Calculated properties

CrFeSb2 (P-3m1); optB88-vdW; density of states within about 0.2 eV of the Fermi level: 0.764 states/eV per atom; mean Fermi velocity: 3.174 10⁵ m/s; spin polarisation near the Fermi level: 51.02 %; largest spin moment on one atom: 2.575 μB
FeCoB2 (Pmc21), -1.2% biaxial strain in the (001) plane; SCAN; density of states within about 0.2 eV of the Fermi level: 0.321 states/eV per atom; spin polarisation near the Fermi level: -45.60 %; largest spin moment on one atom: 1.514 μB
CoMnTe$_{2}$ (Pmma), (001) plane strained biaxially by -3%; AM05; density of states within about 0.2 eV of the Fermi level: 0.833 states/eV per atom; spin polarisation near the Fermi level: 0.37 %; largest spin moment on one atom: 2.418 μB
AlGaB$_{2}$N$_{4}$ (P3m1); revPBE+D3(BJ); density of states within about 0.2 eV of the Fermi level: 0.357 states/eV per atom
NbMo3 (R-3m); PBE; density of states within about 0.2 eV of the Fermi level: 0.493 states/eV per atom; mean Fermi velocity: 7.364 10⁵ m/s
Sn$_{4}$AgAu$_{2}$Ni (P2/m); PBEsol; density of states within about 0.2 eV of the Fermi level: 0.364 states/eV per atom
PdMnTe$_{2}$ (P-3m1), uniaxially strained by -1.5% along [0001]; LDA; density of states within about 0.2 eV of the Fermi level: 0.561 states/eV per atom; spin polarisation near the Fermi level: 5.76 %; largest spin moment on one atom: 3.608 μB
IrCo2Ag (P3m1); revPBE; density of states within about 0.2 eV of the Fermi level: 0.860 states/eV per atom; mean Fermi velocity: 3.357 10⁵ m/s; spin polarisation near the Fermi level: -16.57 %; largest spin moment on one atom: 1.808 μB
ZnPdMn$_{2}$ (P4/mmm); revTPSS (remark: not the ground state); density of states within about 0.2 eV of the Fermi level: 0.549 states/eV per atom; mean Fermi velocity: 5.256 10⁵ m/s; spin polarisation near the Fermi level: -36.36 %; largest spin moment on one atom: 3.722 μB
PtNiSi (F-43m), at 15 GPa; LDA; density of states within about 0.2 eV of the Fermi level: 0.570 states/eV per atom; mean Fermi velocity: 6.995 10⁵ m/s
NbTiO$_{4}$ (I-4m2), [100] axis strained by +1.5%, remaining dimensions unchanged; PBE; density of states within about 0.2 eV of the Fermi level: 0.583 states/eV per atom; spin polarisation near the Fermi level: 72.18 %; largest spin moment on one atom: 0.362 μB; energy relative to the unstrained cell: 2.127 meV/atom; uniaxial stress, positive in tension: 3.777 GPa
Bi$_{4}$GaIn$_{3}$ (Cm), at the lattice parameters of In$_{3}$GaSb$_{4}$; PBE (remark: doubtful); density of states within about 0.2 eV of the Fermi level: 0.075 states/eV per atom
InAg (C2/m), (001) plane strained biaxially by -3.6%; r²SCAN; density of states within about 0.2 eV of the Fermi level: 0.284 states/eV per atom; mean Fermi velocity: 12.84 10⁵ m/s; energy relative to the unstrained cell: 21.25 meV/atom; mean in-plane stress, positive in tension: -4.749 GPa
Mn3B (Cmcm); PBE (remark: doubtful); density of states within about 0.2 eV of the Fermi level: 1.121 states/eV per atom; shear modulus (Hill average): 155.3 GPa; Young's modulus (Hill average): 397.3 GPa; Poisson's ratio (Hill average): 0.279; longitudinal speed of sound in a polycrystal: 8.049 km/s; transverse speed of sound in a polycrystal: 4.453 km/s
Mn$_{2}$P (P-62m), treated as non-magnetic; WC; density of states within about 0.2 eV of the Fermi level: 1.144 states/eV per atom
Ag$_{2}$I$_{3}$ (R-3c); PBEsol; density of states within about 0.2 eV of the Fermi level: 1.008 states/eV per atom
Ni$_{3}$Co$_{3}$FeMn (P4mm); WC; density of states within about 0.2 eV of the Fermi level: 1.006 states/eV per atom; spin polarisation near the Fermi level: -40.21 %; largest spin moment on one atom: 3.035 μB
Al$_{2}$NP (R-3m), [1-100] axis strained by +1.5%, remaining dimensions unchanged; AM05; density of states within about 0.2 eV of the Fermi level: 0.202 states/eV per atom; mean Fermi velocity: 8.084 10⁵ m/s
TaMoS2Se2 (P3m1); PBE+D3(BJ); density of states within about 0.2 eV of the Fermi level: 0.436 states/eV per atom
L12 Ag$_{3}$Au; PBE; density of states within about 0.2 eV of the Fermi level: 0.315 states/eV per atom
Sn$_{3}$Si (R3m); optB88-vdW (remark: doubtful); density of states within about 0.2 eV of the Fermi level: 0.076 states/eV per atom
Zn$_{3}$SiTe (Pmmm); LDA; density of states within about 0.2 eV of the Fermi level: 0.303 states/eV per atom
Hf$_{3}$Ga$_{2}$C$_{4}$P (R3m); PBEsol; density of states within about 0.2 eV of the Fermi level: 0.234 states/eV per atom
NiRuHfSi$_{2}$ (I-4m2); LDA; density of states within about 0.2 eV of the Fermi level: 0.481 states/eV per atom